Simulation summary

RuNbS4 (P-6m2)
functional: rVV10
formation energy: -0.72 eV per atom

Ti2HfMoSi4 (Pmm2, no. 25)
functional: PET-OMAD-S (machine-learned potential)
remark: doubtful: it relaxed to a cell whose proportions differ from the given one's by over 8%
formation energy: -0.47 eV per atom

SiC (Cm, no. 8)
functional: RPBE
formation energy: 0.51 eV per atom
experimental value: SiC (phase not stated): formation enthalpy = -65.3 kJ/mol, or -0.338 eV/atom (298 K, marked uncertain)

Fe2Co7Mn (P3m1, no. 156)
functional: PET-OMat-S (machine-learned potential)
formation energy: 0.05 eV per atom

ThCoGa4 (Cmcm, no. 63)
functional: PET-OMat-S (machine-learned potential)
formation energy: -0.48 eV per atom

LiMnF3 (P6322)
functional: PBE+U
formation energy: -3.04 eV per atom

BN (P63/mmc, no. 194), started as NiAs type
functional: r2SCAN
remark: doubtful: it includes the strain energy of another functional's geometry
formation energy: 0.57 eV per atom
experimental value: BN (phase not stated): formation enthalpy = -254 kJ/mol, or -1.3161 eV/atom (298 K)

Ba3HfTi2O9 (P-3m1, no. 164)
functional: PBEsol
formation energy: -3.34 eV per atom

Mo2Zr2TiN5 (R-3m, no. 166)
functional: PBEsol
formation energy: -1.28 eV per atom

VSnTe4, two-dimensional crystal
functional: vdW-DF-cx
remark: doubtful: it includes the strain energy of another functional's geometry
formation energy: -0.05 eV per atom

LaSbO4 (Cmc21)
functional: PBE
formation energy: -2.36 eV per atom

Ga4Al2N3As3 (P3m1, no. 156)
functional: r2SCAN
formation energy: -0.41 eV per atom